First-principles data

Within DFT-PBEsol, Ag 4-mer on clean Ge(100) reconstructed p(2×2) with buckled dimers (most favorable adsorption geometry found, cluster unreacted with the surface) (remark: the same calculation in r2SCAN+rVV10 missed its lab check) is found to have an energy per atom relative to the bulk metal of 0.46 eV, a binding energy per atom against free atoms (positive if bound) of 2.63 eV and an energy to split into adsorbed clusters of 2 and 2 atoms of 0.61 eV.
Within r2SCAN+rVV10, the Co_3 cluster on H-terminated Si₀.₅Ge₀.₅(100)-(2×1) (one H per dimer atom) (energetically lowest form found, including reactive binding to the surface) (remark: this method missed its lab check; an atom lies within the surface; it reacts with the surface, and a lower structure may well be missing; its magnetic state differs between methods; the reference is hcp Co, though this method puts fcc lower) is found to have an energy per atom relative to the bulk metal of 1.31 eV.
the m-HfO₂(-111)-supported Ir_4 cluster (bare support) (most favorable adsorption geometry found, cluster unreacted with the surface) was studied in r2SCAN+rVV10 (remark: this method missed its lab check), where its energy per atom relative to the bulk metal equals 2.66 eV and its binding energy per atom against free atoms (positive if bound) equals 4.92 eV.
Within r2SCAN+rVV10, 2-atom Ir cluster on CH₃-covered Si(111) with full coverage of one CH₃ on each top-layer Si atom (most favorable adsorption geometry found, cluster unreacted with the surface) (remark: this method missed its lab check; rests on an intact structure that is metastable against reacting with the surface) is found to have an energy per atom relative to the bulk metal of 5.09 eV and a binding energy per atom against free atoms (positive if bound) of 2.49 eV.
Within rev-vdW-DF2, a 3-atom Au cluster on a free monolayer of MoS2, with one top S in 16 missing (lowest form found, unreacted with the surface) (remark: the same calculation in r2SCAN+rVV10 missed its lab check) is found to have an energy per atom relative to the bulk metal of 0.86 eV and a binding energy per atom against free atoms (positive if bound) of 2.51 eV.
Pd_6 cluster on the clean Ti-terminated TiN(111) surface (most favorable adsorption geometry found, cluster unreacted with the surface) was studied in DFT-PBEsol (remark: the same calculation in r2SCAN+rVV10 missed its lab check; a larger cell may hold a lower, longer shape; the slab's magnetism may be an artefact), where its energy per atom relative to the bulk metal equals -0.85 eV, its binding energy per atom against free atoms (positive if bound) equals 5.30 eV, its energy to split into adsorbed clusters of 4 and 2 atoms equals 0.70 eV and its energy to split into adsorbed clusters of 3 and 3 atoms equals 0.70 eV.
W_6 on single-layer MoSe₂ (most favorable adsorption geometry found, cluster unreacted with the surface) was studied in r2SCAN+rVV10 (remark: this method missed its lab check), where its energy per atom relative to the bulk metal equals 3.42 eV and its binding energy per atom against free atoms (positive if bound) equals 4.94 eV.
Within r2SCAN+rVV10, a 3-atom Pd cluster on bare θ-TaN(0001), ending in Ta (lowest form found, unreacted with the surface) (remark: this method missed its lab check; the program warned about an electronic state; the slab's magnetism may be an artefact; this method wrongly makes the bulk metal magnetic) is found to have an energy per atom relative to the bulk metal of -0.99 eV.
a cluster of 5 Ni atoms on α-cristobalite SiO₂(101) with 4.9 surface F per nm² (most favorable adsorption geometry found, cluster unreacted with the surface) was studied in r2SCAN+rVV10 (remark: this method missed its lab check), where its energy per atom relative to the bulk metal equals 2.35 eV and its binding energy per atom against free atoms (positive if bound) equals 2.50 eV.
Within DFT-PBEsol, Pt6 cluster on Ti(0001) (most favorable adsorption geometry found, cluster unreacted with the surface) (remark: the same calculation in r2SCAN+rVV10 missed its lab check; a larger cell may hold a lower, longer shape; the program warned about an electronic state; the slab's magnetism may be an artefact) is found to have an energy per atom relative to the bulk metal of -1.43 eV, a binding energy per atom against free atoms (positive if bound) of 7.84 eV, an energy to split into adsorbed clusters of 4 and 2 atoms of -0.04 eV and an energy to split into adsorbed clusters of 3 and 3 atoms of -0.08 eV.
Au_5/1T-HfS₂ (monolayer) (most favorable adsorption geometry found, cluster unreacted with the surface) was studied in r2SCAN+rVV10 (remark: this method missed its lab check), where its energy per atom relative to the bulk metal equals 1.37 eV, its binding energy per atom against free atoms (positive if bound) equals 2.45 eV and its energy to split into adsorbed clusters of 3 and 2 atoms equals 1.60 eV.
a 4-atom W cluster on the bare α-MoO₃(010) surface (most favorable adsorption geometry found, cluster unreacted with the surface) was studied in rev-vdW-DF2 (remark: the same calculation in r2SCAN+rVV10 missed its lab check; an atom lies within the surface; a larger cell may hold a lower, longer shape; rests on an intact structure that is metastable against reacting with the surface), where its energy per atom relative to the bulk metal equals 1.36 eV, its binding energy per atom against free atoms (positive if bound) equals 7.38 eV and its energy to split into adsorbed clusters of 2 and 2 atoms equals -0.27 eV.